DFT results

Task: estimate the HSE06+D3(BJ) result for a 2D sheet of titanium molybdenum rhenium sulfide (TiMoReS6) (space group No. 8) (1 layer) (remark: doubtful: it includes the strain energy of another functional's geometry).
Answer: formation energy -1.0 eV per atom

Q: What does r²SCAN+SOC give for a (010)-oriented intermetallic ScTa2Ru surface (space group No. 71) (4.5 Å film) (remark: doubtful: it includes the strain energy of another functional's geometry)?
A: The γ_surf is 2.1 J/m².

Q: What does r²SCAN+D3(BJ) give for neutral W_i in W3TaS7Se (space group No. 8) (24-atom cell) (remark: doubtful: the average over energy may be far from the value at the Fermi level itself, and can even change the other way)?
A: The DOS within ~0.4 eV of EF is 0.168 states/eV per atom.

Task: estimate the PBEsol+DMFT result for intermetallic Fe6IrGa (space group No. 166).
Answer: maximum PM-phase persistent d-shell moment 2.092 μB and max. instantaneous d moment 2.500 μB

Q: What does HSE06 hybrid DFT give for calcium cobalt nickel oxide (Ca2CoNiO2) (space group No. 121) (remark: doubtful: it includes the strain energy of another functional's geometry)?
A: The formation energy is -1.5 eV per atom.

Task: estimate the r²SCAN+D3(BJ) result for neutral Ti_Zr (site 2 of 2) in ordered Hf0.4Zr0.4Ti0.2S2 (space group No. 8) (30-atom cell, from the pure elements).
Answer: E_form 1.0 eV

Task: estimate the HISS result for neutral Pt_i in intermetallic PtGaAl4 (space group No. 70) (24-atom cell).
Answer: DOS within ~0.4 eV of EF 0.159 states/eV per atom

Q: What does HSE06 hybrid DFT give for a (010)-oriented intermetallic MgLa2Co2 surface (space group No. 71) (8.6 Å film)?
A: The work function φ is 3.1 eV.

Task: estimate the HSE06 hybrid DFT result for manganese zinc oxide (Mn2ZnO6) (space group No. 162).
Answer: DOS within ~0.4 eV of EF 0.176 states/eV per atom, near-EF spin polarization 100 % and maximum site-projected spin moment 2.682 μB

Task: estimate the DFT (PBEsol) result for a neutral Si vacancy (site 4 of 6) in Si11C (space group P-4m2) (48-atom cell, Si-rich).
Answer: E_form 2.9 eV

Q: What does PET-OMAD-S (machine-learned potential) give for the (100) surface of magnesium lead selenide (MgPb4Se5) (space group No. 12) (6.1 Å film)?
A: The γ_surf is 0.4 J/m².

Task: estimate the DFT (PBEsol) result for Ta_Ti in a sheet of titanium sulfide (TiS2) (6.25% Ta).
Answer: DOS within ~0.4 eV of EF 0.289 states/eV per atom